crystal & symmetry & system & experiment & functional & remark & result \\
\hline
Cd3SeTe2 & I-4m2 & uniaxial strain ε = -1.2% along [100] & - & DFT-PBE & - & mh* (harmonic average over directions) 0.115 m0; energy relative to the unstrained structure 0.611 meV/atom; uniaxial normal stress (compression negative) -0.477 GPa \\
Cd3CoS4 & Amm2 & - & - & DFT-PBE & doubtful & mh* (harmonic average over directions) 1.174 m0 \\
O8Si3Sn & P-4 & - & - & DFT-PBE & doubtful & mh* (harmonic average over directions) 4.966 m0 \\
BaCaHf2O6 & P4/mmm & - & - & DFT-PBEsol & doubtful & mh* (harmonic average over directions) 1.204 m0 \\
wurtzite ZnO & P63mc & +2% uniaxial strain along [1-100] & unstrained ZnO (P63mc): hole mass = 0.59 m_e (overall value) & DFT (LDA) & - & mh* (harmonic average over directions) 0.452 m0; energy relative to the unstrained structure 1.693 meV/atom; uniaxial normal stress (compression negative) 2.502 GPa \\
CuP2 & P21/c & - & - & DFT (LDA) & doubtful & mh* (harmonic average over directions) 0.448 m0 \\
Ge4SSe3 & Pm & - & - & r2SCAN+rVV10 & - & mh* (harmonic average over directions) 1.176 m0 \\
Br3Cl3Cs2In2 & Fmm2 & - & - & DFT (LDA) & doubtful & mh* (harmonic average over directions) 0.426 m0 \\
BrMgNZn & R3m & at 0.5 GPa & - & RPBE+D3 & doubtful & mh* (harmonic average over directions) 0.633 m0 \\
CaGaO6SrTa & I-4 & - & - & DFT-r2SCAN & doubtful & mh* (harmonic average over directions) 1.911 m0 \\
Pb3Ti2SiO9 & P4/mmm & - & - & DFT-PBEsol & - & mh* (harmonic average over directions) 0.405 m0 \\
Bi2Se2Te & - & sheet & - & rSCAN & - & mh* (harmonic average over directions) 0.741 m0 \\